## first transition state in the aqueous cleavage of the Si-O bond of Si(OSiH3)2(SiH3)-OSiH3 (a cluster model of silicon's native oxide) by acid hydrolysis with H3O⁺, 3 further explicit waters, etchant at 1 mol/L, associative path; at this point: Si-O forms and H transfer
B3LYP-D4/C-PCM results
d(Si–O) for the bond to the leaving group: 1.844 Å
imag. freq. (abs. value): 206 1/cm
d(Si–O) of the forming bond: 2.043 Å
angle between the forming bond and the leaving-group bond: 176 degrees

## third intermediate in the aqueous cleavage of the Si-O bond of SiF3-OSi(OH)2F (a cluster model of SiO2) by HF with H3O⁺, 3 further explicit waters, etchant at 1 mol/L, its parts already together, associative path; at this point: adduct
B3LYP-D4/C-PCM results
d(Si–O) for the bond to the leaving group: 1.959 Å

## first transition state in the aqueous cleavage of the Si-O bond of Si(CH2NH2)(OH)2-OSiH3 (a cluster model of a low-k film or a silane's monolayer) by water (helped by H3PO4), 3 further explicit waters, etchant at 1 mol/L, associative path; at this point: Si-O forms
B3LYP-D4/C-PCM results
d(Si–O) for the bond to the leaving group: 1.670 Å
imag. freq. (abs. value): 102 1/cm
d(Si–O) of the forming bond: 2.295 Å
angle between the forming bond and the leaving-group bond: 175 degrees

## TS1 for Si–O bond cleavage in Si(OSiH₃)₂Cl-OSiH₃ (SiO₂ cluster model) by aqueous OH⁻, 3 further explicit waters, etchant at 1 mol/L, associative path; at this point: Si-O forms and H transfer
B3LYP-D4/C-PCM results
d(Si–O) for the bond to the leaving group: 1.662 Å
imag. freq. (abs. value): 146 1/cm
d(Si–O) of the forming bond: 2.376 Å
angle between the forming bond and the leaving-group bond: 179 degrees

## second intermediate in the aqueous cleavage of the Si-O bond of Si(OH)3-OSi(OH)3 (a cluster model of SiO2) by acetic acid, 3 further explicit waters, etchant at 1 mol/L, associative path; at this point: adduct
B3LYP-D4/C-PCM results
d(Si–O) for the bond to the leaving group: 1.879 Å

## first transition state in the aqueous cleavage of the Si-O bond of Si(CH3)-O at a corner of the cage Si4O6, whose other corners bear H (a cluster model of a low-k organosilicate) by HF with H3O⁺, 3 further explicit waters, etchant at 1 mol/L, its parts already together, associative path; at this point: Si-F forms and 2 H transfers
B3LYP-D4/C-PCM results
d(Si–O) for the bond to the leaving group: 1.731 Å
imag. freq. (abs. value): 227 1/cm
d(Si–F) of the forming bond: 2.127 Å
angle between the forming bond and the leaving-group bond: 178 degrees

## the first transition state in the aqueous cleavage of the Si-O bond of Si(OH)3-OSi(OH)3 (a cluster model of SiO2) by acid hydrolysis with H3O⁺, 4 further explicit waters, etchant at 1 mol/L, associative path; at this point: Si-O forms
B3LYP-D4/C-PCM results
d(Si–O) for the bond to the leaving group: 1.625 Å
imag. freq. (abs. value): 174 1/cm
d(Si–O) of the forming bond: 2.294 Å
angle between the forming bond and the leaving-group bond: 84 degrees

## intermediate in the aqueous cleavage of the Si-O bond of Si(OH)2F-OSi(OH)3 (a cluster model of SiO2) by OH⁻ with N(CH3)4⁺, 3 further explicit waters, etchant at 1 mol/L, its parts already together, associative path; at this point: adduct
B3LYP-D4/C-PCM results
d(Si–O) for the bond to the leaving group: 1.743 Å